First-principles data

ordered Ga0.75Al0.25Sb (Cm), Cm ordering, 46% unlike pairs by PBE+D3(BJ) => energy relative to the Cm order with 42% unlike pairs 0.260 meV/atom
ordered Al0.25Ga0.75As (Cm), Cm ordering, 46% unlike pairs by PBE+D3(BJ) (remark: doubtful: it includes the strain energy of another functional's geometry) => energy relative to the Cm order with 42% unlike pairs 0.312 meV/atom
ordered CdSe0.25Te0.75 (Cm), Cm ordering, 46% unlike pairs by HSE (remark: doubtful: it includes the strain energy of another functional's geometry) => energy relative to the Cm order with 42% unlike pairs -2.402 meV/atom
ordered In0.75Ga0.25N (Cc) by GFN1-xTB (tight binding) => energy relative to the Cm order with 42% unlike pairs -2.670 meV/atom
Al4PAs3 (Cm), Cm order with 46% unlike pairs by GFN1-xTB (tight binding) => energy relative to the Cm order with 42% unlike pairs -0.392 meV/atom
ordered Al0.25Ga0.75N (Cm), Cm ordering, 46% unlike pairs by GGA-PBEsol => energy relative to the Cm order with 42% unlike pairs -0.849 meV/atom
Nb3AsP2 (Cm), Cm ordering, 25% unlike pairs by SevenNet-0 (machine-learned potential) => energy relative to the Cm order with 42% unlike pairs -7.369 meV/atom
ordered In0.25Ga0.75As (Cc) by GGA-PBEsol => energy relative to the Cm order with 42% unlike pairs -2.375 meV/atom